DFT (PBE) predicts that BaCa2Te3 in Cmcm has a ρ_calc of 4.45 g/cm^3, an E_compound − E_competing phases of 175 meV atom⁻¹ and an E_coh of 3.69 eV/atom. DFT (r2SCAN) gives Ba5Ge3 in I4/mcm a ρ_calc of 4.92 g/cm^3, an E_compound − E_competing phases of 24 meV atom⁻¹, an E_coh of 3.36 eV/atom and a density of states at the Fermi energy of 0.32 per eV per atom. r2SCAN+rVV10 gives Au2O(CO3) in P-1, #2 a ρ_calc of 8.13 g/cm^3, an E_compound − E_competing phases of 83 meV atom⁻¹ and an E_coh of 4.41 eV/atom. r2SCAN+rVV10 gives MoI3 in R-3 a ρ_calc of 5.55 g/cm^3, an E_compound − E_competing phases of 7 meV atom⁻¹ and an E_coh of 2.96 eV/atom. DFT (r2SCAN) gives GdRh2Si in Cmcm, #63 a ρ_calc of 9.14 g/cm^3, an E_compound − E_competing phases of -26 meV atom⁻¹, an E_coh of 5.96 eV/atom and a density of states at the Fermi energy of 0.38 per eV per atom. DFT (r2SCAN) gives OsN2F4 in C2/m, #12 a ρ_calc of 4.28 g/cm^3, an E_compound − E_competing phases of 90 meV atom⁻¹ and an E_coh of 4.27 eV/atom. DFT (r2SCAN) gives Ru2ZnB2 in I41/amd a ρ_calc of 9.11 g/cm^3, an E_compound − E_competing phases of 100 meV atom⁻¹, an E_coh of 5.50 eV/atom and a density of states at the Fermi energy of 0.41 per eV per atom. r2SCAN+rVV10 gives HgAuI3 in Cc, #9 a ρ_calc of 7.01 g/cm^3, an E_compound − E_competing phases of 45 meV atom⁻¹ and an E_coh of 1.95 eV/atom.